Computed values

DFT-HSE06 gives intermetallic V₅Au (Cmmm) a Debye temperature from elastic constants of 404.3 K.

r2SCAN+D4 predicts that Ga2AlN2P (Imm2) (+0.5% biaxial strain in the (100) plane) has an E_strain of 0.683 meV per atom and a mean in-plane stress σ∥ (positive = tensile) of 1.711 GPa.

SevenNet-0 (machine-learned potential) predicts that Ga6P2As3Sb (P-4m2) (+3% biaxial strain in the (001) plane, other dimensions held) has an E_strain of 16.40 meV per atom and a mean in-plane stress σ∥ (positive = tensile) of 3.468 GPa.

DFT-r2SCAN gives lutetium sulfide (Lu₄S) (R3̄m) (in the unit cell of Sc₄S) an average DOS within approximately ±0.2 eV of the Fermi level of 0.927 states/eV per atom.